Cs₂PbPuO₆ (C2/m) by r2SCAN shifted to the HSE06 gap → refractive index extrapolated to infinite wavelength 2.46, ε_inf 6.04, RI at 589 nm 2.88, Δn (long-wavelength limit) 0.129, Δn at 589 nm 0.359, photon energy hν at the 1 per micron onset of direct absorption 1.69 eV